Computed values

Crystal  Case  Theory  Remark  Result
clean Si(001)-(2×1) surface, ε_xx = ε_yy = −1.5%  reaction SiH4(g) → SiH3* + H* (dissociative adsorption) at the two atoms of one dimer (bare Si and bare Si), 2.29 nm² cell  r2SCAN+rVV10  -  Si-Si bond length of the newly formed bond in the product 2.34 Å; r(H-Si), bond formed, in the product geometry 1.49 Å
2×1 reconstruction of the Si0.5Ge0.5 (100) surface terminated with one hydrogen per dimerized atom  reaction Si-H* + Si2H6 → Si-SiH2(SiH3)* + H2, 1.22 nm² cell  r2SCAN+rVV10  one random arrangement of the alloy; other bonds change too  length of the new Si-Si bond in the product 2.35 Å